Calculated properties

rubidium tin bromide (Pm-3m, #221), (111) plane strained biaxially by -1% by PBE => calculated smallest direct gap 0.549 eV